Compound	Space group	Case	Theory	Remark	Result
diamond cubic elemental silicon	-	Li–Au defect pair (Li_i–Au_Si), net spin 2 μB at charge 0 and 1 μB at charge -1	r2SCAN meta-GGA	the spin is unsure; such values missed their lab check	emission bandwidth at 0 K for electron capture by a center of charge 0 0.03 eV; PL FWHM (0 K, hole capture, initial charge -1) 0.09 eV
monoclinic zirconium(IV) oxide	-	Pt-on-Zr substitution (Pt_Zr), net spin 0 μB at charge -2 and 1 μB at charge -3	DD-r²SCAN	one charge is never the lowest (negative U); the host also self-traps holes; such values missed their lab check	PL FWHM (0 K, hole capture, initial charge -3) 0.66 eV
rutile TiO2	P42/mnm	Ir on Ti's site, net spin 2 μB at charge +3 and 3 μB at charge +2	HISS	the spin is unsure; depends on the cell's size; such values missed their lab check	emission bandwidth at 0 K for electron capture by a center of charge +3 0.49 eV
cubic yttrium sesquioxide	Ia-3, no. 206	Ti-on-Y substitution (Ti_Y), on the Y site with 6 O neighbours at a mean 2.28 Å, net spin 0 μB at charge +1 and 1 μB at charge 0	r2SCAN meta-GGA	the host also self-traps holes; such values missed their lab check	PL FWHM (0 K, hole capture, initial charge 0) 0.60 eV